First-principles data

At the HISS level, monoclinic Eu₂ZnCu₃Ga₄ (space group Cm, #8) shows a net moment of 1.45 μB/atom.
According to HISS, BaSrCo4O6 (space group C2/m) has a net moment of 0.33 μB/atom.
According to PBEsol, the (11-20) surface of Co4PdNi (space group P-6m2) (6.3 Å film) has a net moment of 1.37 μB/atom.
According to GAM, a (100)-oriented surface of tetragonal PrPd₂Si₂ (space group I4/mmm, #139) (4.1 Å thick film) (remark: not the ground state) has a net moment of 0.52 μB/atom.